First-principles data

crystal  system  theory  remark  NQCC C_Q for Ga-71 [MHz]
non-crystalline InGaZnO4 formed by cooling at 270 kelvin per picosecond  Ga atom (bonded to 4 O; 3.92 Å from the defect) at an O vacancy (charge 0; the missing O was bonded to 2 In and 1 Ga; nearest metals Ga at 1.1 Å, In at 2.0 Å, In at 3.0 Å, Zn at 3.2 Å and In at 3.6 Å)  HSE06 on r²SCAN geometries  such values missed their lab check; a learned potential made the glass; includes a lasting rearrangement of the glass; the sign means little, as η is near 1  18.2